DFT results

We ran LDA on Sn substituting for Al in InAlTe3 (R3m) (1 in 7) (remark: doubtful: it includes the strain energy of another functional's geometry) and found that its substitution energy is 0.54 eV.
When a nickel atom occupying a platinum lattice site (Ni_Pt) (14-fold site) in tetragonal CaSc₂Pt₃ (P4/mmm) (sublattice concentration 1/12) is calculated with BEEF-vdW, the substitution energy is 1.38 eV.
When the (10-10) surface of MgPb3S2Se2 (R-3m) (3.6 Å film) is calculated with HSE06, the E_surf is 0.39 J/m^2.
When a neutral bromine vacancy (V_Br) (site 1 of 2) in rhombohedral K₂SrSnBr₆ (R3) (30-atom host supercell) is calculated with r2SCAN, the total spin moment m_s of the cell is 1 μB and the largest local spin magnetic moment μ_spin is 0.365 μB.
We ran HSE06 on a neutral native selenium interstitial (Seᵢ) in monoclinic MgSc₅Se₆ (C2/m) (36-atom supercell, referenced to the pure elements) (remark: doubtful: it includes the strain energy of another functional's geometry) and found that its energy of formation is 1.59 eV.
We ran r²SCAN+rVV10 on a magnesium atom occupying a lead lattice site (Mg_Pb) in beta-lead dioxide (P4₂/mnm) (25% Mg substitution) (remark: doubtful: the cell isn't fully relaxed) and found that its total spin moment m_s of the cell is 2 μB and its largest local spin magnetic moment μ_spin is 0.408 μB.
We ran PBEsol on the (10-11) surface of CoNi (P-3m1) (8.2 Å film) and found that its net spin moment is 1.19 μ_B/atom.
We ran LDA on Al substituting for Ni in UNi4Zn (F-43m) (1 in 16) and found that its mean density of states in a window of roughly ±0.4 eV centred on E_F is 1.379 states/eV per atom.
When P substituting for S (next to 3 Cr and 1 In) in CuInCr4S8 (F-43m) (1 in 16) is calculated with r2SCAN, the substitution energy is 1.93 eV.
We ran r²SCAN+rVV10 on trigonal Pt₇Cu₂ (P-31m) and found that its mean density of states in a window of roughly ±0.4 eV centred on E_F is 1.020 states/eV per atom.
We ran r²SCAN+D3(BJ) on trigonal Hf₆Ga₂N (P-3m1) and found that its mean density of states in a window of roughly ±0.4 eV centred on E_F is 0.726 states/eV per atom.
When a neutral sulfur vacancy (V_S) in orthorhombic gallium(II) sulfide (Pnnm) (S-rich environment, 64 atoms per supercell) is calculated with r2SCAN, the energy of formation is 2.98 eV.